Computed values

- SnHf2Sc (space group Cmcm): r2SCAN+rVV10 (remark: 42% if the elements aren't told apart) share of the equilibrium shape on its main form of face 27.7 %
- W2O5 (tungsten(V) oxide) (space group P2/m): r2SCAN+U+rVV10 largest atomic moment 0.65 μB, magnetisation 0.00 T, size of the spin polarisation at Fermi level 0.00 %, lead of parallel spins over the best other order -12 meV per magnetic atom
- Pb2Pt (space group I4/mcm), (211) facet: GGA-PBEsol surface energy 0.54 J/m2
- Ag2SnTe3 (space group Imm2): HSE calculated band gap 0.00 eV; vs experiment: Ag2SnTe3 (phase not stated): band gap = 0.08 eV (electrical)
- Y15ScZr16O56 (space group R-3m): HSE calculated band gap 4.35 eV
- MnNbOF5·4H2O (space group P21): r2SCAN+U+rVV10 energy of the cheapest swap of two unlike atoms 2.39 eV
- CaSbS2Br (space group C2/m): r2SCAN+rVV10 bulk modulus 33 GPa
- Sc2O2S (scandium oxysulphide) (space group P63/mmc), (0001) facet: DD-RSH-CAM, as a correction to r2SCAN+rVV10 (remark: about 0.5 eV more on a face of like energy) ionisation energy by DD-RSH-CAM 6.11 eV, electron affinity by DD-RSH-CAM 2.30 eV
- Al2Fe6B (space group P-62m), (11-21) facet: r²SCAN surface energy 2.28 J/m2
- In2CdGeAs4 (space group I-42m), (102) facet: r²SCAN (remark: on (102), next to As and In) barrier to splitting adsorbed H2 in r2SCAN 0.69 eV, barrier to splitting gaseous H2 in r2SCAN 0.638 eV, energy of H2's fragments side by side in r2SCAN -0.08 eV, transition-state energy for splitting H2 in r2SCAN 0.64 eV
- V2NiTe2O10 (space group P-1): r2SCAN+U shear modulus 56 GPa, Young's modulus 133 GPa
- Nb2Cu3O8 (space group P-1): HSE volume 11.6 Å³/atom